At the r²SCAN level, Tl2Ni3PtS6 (P-3m1) shows a hole mass (in the ab plane) of 1.1 m_e and a hole mass (along c) of 0.78 m_e. According to r²SCAN, CaKAsO4 (Cmcm, no. 63) has a hole mass (along c) of 2.5 m_e, a hole mass (along a) of 8.4 m_e and a hole mass (along b) of 44 m_e. At the r²SCAN level, K2HoScS4 (P2/m) shows a hole mass (along a) of 0.57 m_e, a hole mass (along b) of 0.60 m_e and a hole mass (normal to the ab plane) of 4.4 m_e. At the r²SCAN level, α-Pb3V2O8 (C2) shows a hole mass (at 5° from the normal to the bc plane) of 1.0 m_e, a hole mass (at 5° from c) of 1.6 m_e and a hole mass (along b) of 2.5 m_e. According to r2SCAN+rVV10, HfLiRbSe3 (Cmcm, no. 63) has a hole mass (along a) of 0.20 m_e, a hole mass (along c) of 0.62 m_e and a hole mass (along b) of 4.0 m_e. At the r2SCAN+U level, Cr3Tl2NaF12 (C2/m, no. 12) shows a hole mass (along b) of 17 m_e and a hole mass (at 2° from c) of 18 m_e. According to r2SCAN+U+rVV10, GaFe2Cl8 (Cm, no. 8) has a hole mass (at 5° from the normal to the ab plane) of 4.0 m_e, a hole mass (along b) of 13 m_e and a hole mass (at 5° from a) of 46 m_e. At the r²SCAN level, RuHgF6 (P-1, no. 2) shows a hole mass (at 6° from a) of 3.4 m_e, a hole mass (at 7° from [111]) of 6.9 m_e and a hole mass (at 12° from [01−1]) of 23 m_e. According to r2SCAN+U, SrMgCrP2O8 (P-1, no. 2) has a hole mass (along a) of 3.7 m_e. According to r2SCAN+U, W3O8 (P2/c, no. 13) has a hole mass (at 28° from [101]) of 2.8 m_e, a hole mass (along b) of 4.0 m_e and a hole mass (at 15° from [10−1]) of 12 m_e. According to r²SCAN, MgPoB2O6 (R-3, no. 148) has a hole mass (in the ab plane) of 1.9 m_e and a hole mass (along c) of 6.7 m_e. According to r2SCAN+rVV10, CuAg3S2 (R-3m, no. 166) has a hole mass (in the ab plane) of 1.6 m_e and a hole mass (along c) of 0.37 m_e.